First-principles data

a-InGaZnO4 with interstitial H, averaged over sites by HISS + transition-state theory with r2SCAN prefactors (remark: a learned potential made the glass; not checked against measurements; only 18 of 64 sites gave a value; in r2SCAN it would probably ionise first at some sites; a larger cell would probably lower r2SCAN's barrier at most sites) → lg(k/s⁻¹) at 250 °C of the lowest-barrier reaction turning metal-bound H into hydroxyl, q = -1 0.2
H at an interstitial site in amorphous In-Ga-Zn oxide (In:Ga:Zn = 2:1:2 at. ratio), averaged over sites by HSE06 + transition-state theory with r2SCAN prefactors (remark: a learned potential made the glass; not checked against measurements; in r2SCAN it would probably ionise first at some sites) → common logarithm of the jump frequency in s⁻¹ for the lowest-barrier H migration step among metal cations, charge state -1, at 100 °C 2.3, common logarithm of the jump frequency in s⁻¹ for the lowest-barrier H migration step among metal cations, charge state -1, at 250 °C 5.4
H_O (one H on an O site) in amorphous In-Si-Zn oxide with In:Si:Zn = 3:1:2, averaged over sites by HSE06 + transition-state theory with r2SCAN prefactors (remark: a learned potential made the glass; not checked against measurements) → common logarithm of the jump frequency in s⁻¹ for the lowest-barrier H migration step among metal cations, charge state +1, at 100 °C -5.9, common logarithm of the jump frequency in s⁻¹ for the lowest-barrier H migration step among metal cations, charge state +1, at 250 °C -0.5, common logarithm of the jump frequency in s⁻¹ for the lowest-barrier H migration step among metal cations, charge state +1, at 400 °C 2.4
interstitial H in amorphous In-La oxide (In:La = 5:1), mean over sites by HISS + transition-state theory with r2SCAN prefactors (remark: a learned potential made the glass; not checked against measurements) → common logarithm of the jump frequency in s⁻¹ for the lowest-barrier H migration step among metal cations, charge state -1, at 100 °C 4.8, common logarithm of the jump frequency in s⁻¹ for the lowest-barrier H migration step among metal cations, charge state -1, at 250 °C 7.1, common logarithm of the jump frequency in s⁻¹ for the lowest-barrier H migration step among metal cations, charge state -1, at 400 °C 8.4
a-SnO2 with interstitial H, averaged over sites by HSE06 + transition-state theory with r2SCAN prefactors (remark: a learned potential made the glass; not checked against measurements) → common logarithm of the proton jump frequency in s⁻¹ from one O to another over the lowest barrier, charge state +1, at 100 °C 5.4, common logarithm of the proton jump frequency in s⁻¹ from one O to another over the lowest barrier, charge state +1, at 250 °C 7.5, common logarithm of the proton jump frequency in s⁻¹ from one O to another over the lowest barrier, charge state +1, at 400 °C 8.7